Computed values

We ran GGA-PBEsol on Hf at the Mo position in MoTiNb2C4 (I-4m2) (1 in 4) and found that its density of states within about 0.4 eV of the Fermi level is 0.378 states/eV per atom.
When a neutral Al-site vacancy (14-fold site) in Al3Rh2Ru (P4/mmm) (24-atom cell) is calculated with TPSS, the density of states within about 0.4 eV of the Fermi level is 0.507 states/eV per atom.
When La at the Ba position in Al6CuPdBa2 (R-3m) (1 in 8) is calculated with r²SCAN+D3(BJ)-ATM, the density of states within about 0.4 eV of the Fermi level is 0.295 states/eV per atom.
We ran DFT-LDA on Al4CuTi (I4/mmm) and found that its density of states within about 0.4 eV of the Fermi level is 0.799 states/eV per atom.
We ran GGA-PBEsol on Y6As5Bi (C2/m) and found that its density of states within about 0.4 eV of the Fermi level is 0.155 states/eV per atom.
We ran MS1 on Be at the Si position in CrB-type ScSi (1 in 14) and found that its density of states within about 0.4 eV of the Fermi level is 0.505 states/eV per atom.
When Pd14TiZr (P4/mmm) is calculated with HSEsol, the density of states within about 0.4 eV of the Fermi level is 0.592 states/eV per atom.
When Ag8SbAs2 (C2/m) is calculated with r²SCAN+SOC, the density of states within about 0.4 eV of the Fermi level is 0.224 states/eV per atom.
We ran WC on In2Sn2BiSb (P-4m2) (remark: doubtful) and found that its density of states within about 0.4 eV of the Fermi level is 0.319 states/eV per atom.
When Zr at the Ta position (site 2 of 2) in Ru6NbTa2Ti3 (P4mm) (1 in 4) is calculated with HSE, the density of states within about 0.4 eV of the Fermi level is 0.573 states/eV per atom.
When a neutral Ge-on-Sn antisite (site 4 of 5) in Sn5Ge2Si5 (P3m1) (36-atom cell) is calculated with r²SCAN+SOC, the density of states within about 0.4 eV of the Fermi level is 0.067 states/eV per atom.
We ran r²SCAN on sudovikovite (PtSe2) and found that its density of states within about 0.4 eV of the Fermi level is 0.211 states/eV per atom.